Simulation summary

Formula & Symmetry & Case & Theory & Remark & Result \\
\hline
one excess Mo atom in hydrogenated a-SiN at 20 at.% H & - & mean over cells' lowest sites & r2SCAN+rVV10 on r2SCAN geometries & not checked against measurements; the glass is a bond-switching model; the guest binds to a flaw of the glass in some cells; charge or spin leaves the guest in some cells; inside a band & transition level above valence band (+4/+3) -0.53 eV \\
cubic Y2O3 & Ia-3 & Ru on Y's site, on the 8a site with 6 O neighbours at a mean 2.28 Å & r2SCAN with HSE06 band edges & less sure for a partly filled d or f shell; a charge may not be stable; an unsure finite-size correction; the carriers may be the host's own; the host's gap may be too narrow & transition level above valence band (-3/-4) 5.49 eV; transition level below conduction band (-3/-4) 0.16 eV \\
β-N₄Si₃ & - & As dopant on a Si site & G₀W₀@r2SCAN + r2SCAN relaxation energies & the host's gap may be too narrow; not converged with the cell's size; not checked against measurements & transition level above valence band (+1/-1) 3.45 eV \\
orthorhombic N₅Ta₃ & Cmcm & F interstitial & hybrid DFT (HSE06) & a lower state may be missing; the guest may have taken a host atom's site; this method missed its lab check & transition level above valence band (+3/+1) 0.90 eV; transition level below conduction band (+3/+1) 1.37 eV; transition level above valence band (+1/-1) 1.32 eV; transition level below conduction band (+1/-1) 0.95 eV \\
cassiterite (O₂Sn) & - & Na interstitial & r2SCAN with HSE06 band edges + a hydrogenic model with r2SCAN's band mass & a lower state may be missing; the host's gap may be too narrow & transition level above valence band (+1/0) 2.83 eV; transition level below conduction band (+1/0) 0.02 eV \\
BN & F-43m & Co on B's site, in its lowest form at each charge & DD-r2SCAN & the spin is unsure; not checked against measurements & transition level above valence band (+1/0) 1.28 eV; pressure coefficient of the transition level's height above the valence band (+1/0) 6 meV/GPa; pressure coefficient of the transition level's depth below the conduction band (+1/0) -2 meV/GPa \\
O₂_Se substitutional complex in monolayer 1T-HfSe₂ without substrate & - & - & dielectric-dependent range-separated hybrid r2SCAN & the same atoms are lower as another defect; such values missed their lab check & transition level above valence band (0/-2) 1.07 eV; transition level below conduction band (0/-2) 0.99 eV; transition level relative to the vacuum level (0/-2) -5.43 eV \\
rhombohedral GaInO₄Zn & R3m & Sr dopant on an In site & DD-RSH-CAM & a lower state may be missing; the carriers may be the host's own; a charge may not be stable; the host's gap may be too wide; this method missed its lab check & transition level above valence band (+1/0) 0.61 eV; transition level below conduction band (+1/0) 3.86 eV \\